According to PBEsol, a two-dimensional (2D) nanosheet of AlTaSe2Te2 (uniaxial strain of +1.5% parallel to the shortest primitive vector) has a transverse strain in the plane of -0.380 %.
According to PBE, a two-dimensional (2D) nanosheet of HfZrSe2Te2 (uniaxial strain of +6% parallel to the shortest primitive vector) has a transverse strain in the plane of -1.176 %.
At the PBEsol level, a two-dimensional (2D) nanosheet of CrTaSe4 (uniaxial strain of -0.8% parallel to the shortest primitive vector) shows a transverse strain in the plane of 0.074 %.
According to r2SCAN, a two-dimensional (2D) nanosheet of ZrPtS2Se2 (uniaxial strain of +3% parallel to the shortest primitive vector) has a transverse strain in the plane of -0.751 %.
At the LDA level, a two-dimensional (2D) nanosheet of SnGeSeTe (uniaxially strained in-plane by -1.6%, normal to a shortest lattice vector) shows a transverse strain in the plane of 0.852 %.
According to PBEsol, a two-dimensional (2D) nanosheet of W2MoS6 (uniaxial strain of +1.2% parallel to the shortest primitive vector) has a transverse strain in the plane of -0.260 %.
According to PBEsol, a two-dimensional (2D) nanosheet of ordered GeS0.5Se0.5 (uniaxial strain of +1% parallel to the shortest primitive vector) has a transverse strain in the plane of -0.785 %.
According to r2SCAN, a two-dimensional (2D) nanosheet of TiSnSSe3 (uniaxial strain of +1% parallel to the shortest primitive vector) has a transverse strain in the plane of -0.298 %.
At the PBEsol level, a two-dimensional (2D) nanosheet of TaSnSe4 (uniaxial strain of -1.5% parallel to the shortest primitive vector) shows a transverse strain in the plane of 0.444 %.
At the PBEsol level, a two-dimensional (2D) nanosheet of As2Se3 (uniaxial strain of +0.8% parallel to the shortest primitive vector) shows a transverse strain in the plane of -0.200 %.
According to PBEsol, a two-dimensional (2D) nanosheet of TiMoTe4 (uniaxial strain of +2% parallel to the shortest primitive vector) has a transverse strain in the plane of 0.081 %.
According to PBEsol, a two-dimensional (2D) nanosheet of ordered W0.5Mo0.5S2 (uniaxial strain of -2% parallel to the shortest primitive vector) has a transverse strain in the plane of 0.428 %.
At the PBEsol level, a two-dimensional (2D) nanosheet of In8Te2Se5S (uniaxially strained in-plane by -3%, normal to a shortest lattice vector) shows a transverse strain in the plane of 0.948 %.
According to PBEsol, a two-dimensional (2D) nanosheet of ordered W0.5Mo0.5Te2 (uniaxial strain of +1% parallel to the shortest primitive vector) has a transverse strain in the plane of -0.274 %.
According to PBE, a two-dimensional (2D) nanosheet of LuNbSe4 (uniaxially strained in-plane by +0.75%, normal to a shortest lattice vector) has a transverse strain in the plane of -0.126 %.
According to PBEsol, a sheet of CoNiO4 (+2% uniaxial strain along a shortest lattice vector) has a transverse strain in the plane of -0.540 %.